DFT results

At the SevenNet-l3i5 (machine-learned potential) level, chalcopyrite cadmium tin phosphide in I-42d, No. 122 (under biaxial strain of -1.5% in the (001) plane) shows a mean atomic volume of 26 Å³ per atom.

At the HSE06 level, MnCo2B4 in Immm, No. 71 (udud magnetic order) (remark: doubtful: it includes the strain energy of another functional's geometry) shows an E − E(FM start) of 44.11 meV per Mn atom.

At the r2SCAN level, MoRh6Sn in P4/mmm, No. 123 (under biaxial strain of +2% in the (001) plane) shows a mean atomic volume of 15 Å³ per atom.

According to PET-OMAD-S (machine-learned potential), PbHgSnS3 in P3m1, No. 156 (remark: without LO-TO splitting) has a highest optical phonon frequency at Γ of 219 cm⁻¹.

At the r2SCAN level, FeRh3 in P6_3/mmc, No. 194 (remark: not the ground state) shows an E_f of -0.1 eV atom⁻¹.

At the rVV10 level, C12H20CoN2O12 in C2/m shows a max. atomic spin moment ms of 2.618 μB.

At the MS1 level, CuPdAu7 in P-31m shows an electronic density of states near the Fermi level (within about 0.4 eV) of 0.363 states/eV per atom.

At the r2SCAN level, Cd3Se2Te in P31m, No. 157 shows a unit-cell edge length a of 7.688 Å, a lattice constant c of 7.256 Å, a crystal density of 5.569 g/cm³ and a ⟨dNN⟩ of 2.685 Å.

At the PBEsol level, Ti3O in R32 (at 4 GPa) shows an electronic density of states near the Fermi level (within about 0.4 eV) of 0.705 states/eV per atom.

According to PET-OMAD-S (machine-learned potential), V5C3P2 in R-3m (remark: without LO-TO splitting) has a highest optical phonon frequency at Γ of 676 cm⁻¹.

According to PBEsol, stannite-type Cu2ZnGeTe4 (applied [001]–[100] shear of +3.38%) has an E(ε) − E(0) of 3.249 meV per atom and a shearing stress of 1.128 GPa.

According to LDA, Sc8AsPBi6 in Immm, No. 71 (under biaxial strain of +1% in the (100) plane) has a calculated band gap Eg of 0.0 eV.